Q: What does DFT (LDA) give for layered hexagonal (held flat) Al$_{0.67}$Sc$_{0.33}$N with O on 12.5% of anion sites and compensating vacancies on 4.17% of cation sites (stress-free, Al$_{30}$Sc$_{16}$N$_{42}$O$_6$ SQS supercell, one configuration) (remark: not checked against measurements)?
A: The unit-cell dimension a is 3.408 Å and the unit-cell parameter c is 4.218 Å.

Q: What does DFT (LDA) give for rutile TiO2 with 5 Hf for Ti in 8 formula units (one quasi-random cell, stress-free, space group Imm2, the ideal rutile cell's axes a ≤ b) (remark: not checked against measurements)?
A: The length of lattice vector a is 4.718 Å, the b is 4.718 Å, the c-axis length is 3.090 Å, the formula-unit volume is 34.40 Å^3 and the largest departure of a unit-cell angle from 90° is 0.6 degrees.

Task: estimate the DFT-r2SCAN result for rock salt Al0.67Sc0.33N with Be on 8.33% of the cation sites and O on 8.33% of the anion sites (stress-free, one quasi-random Al28Sc16Be4N44O4 cell) (remark: not checked against measurements).
Answer: unit-cell dimension a 4.218 Å

Q: What does DFT-PBEsol give for polar orthorhombic (Pca21) ZrO$_2$ with Ge on 6.25% of the cation sites ((111) film, +1% biaxial strain, one Zr$_{30}$Ge$_2$O$_{64}$ SQS) (remark: not checked against measurements)?
A: The unit-cell dimension a is 5.311 Å, the lattice parameter b is 5.041 Å and the unit-cell parameter c is 5.064 Å.

Q: What does DFT (LDA) give for a rutile TiO$_2$ supercell (8 formula units) with 1 Sn substituting for Ti (fully strained epitaxial (110) film on SnO$_2$, monoclinic Cm phase, ideal rutile axes, a ≤ b) (remark: not checked against measurements)?
A: The length of lattice vector a is 4.567 Å, the b is 4.567 Å, the c-axis length is 3.192 Å, the formula-unit volume is 33.21 Å^3 and the largest departure of a unit-cell angle from 90° is 4.0 degrees.

Q: What does DFT-PBEsol give for rs-MgO ((001)-oriented film under -2% biaxial strain, space group I4/mmm, pseudocubic setting with a ≤ b) (remark: not checked against measurements)?
A: The length of lattice vector a is 4.126 Å, the b is 4.126 Å, the c-axis length is 4.265 Å and the formula-unit volume is 18.16 Å^3.

Q: What does r2SCAN+rVV10 give for the anatase polymorph of TiO$_2$ ((100) film at +3% biaxial strain, space group Imma, the ideal anatase cell's axes) (remark: not checked against measurements)?
A: The length of lattice vector a is 3.683 Å, the b is 3.888 Å, the c-axis length is 9.814 Å and the formula-unit volume is 35.13 Å^3.

Q: What does r2SCAN+rVV10 give for wurtzite GaN with 12.5% Sr and 12.5% Hf on the cation sublattice (stress-free, Ga$_{36}$Sr$_6$Hf$_6$N$_{48}$ SQS supercell, one configuration) (remark: not checked against measurements)?
A: The unit-cell dimension a is 3.329 Å and the unit-cell parameter c is 5.311 Å.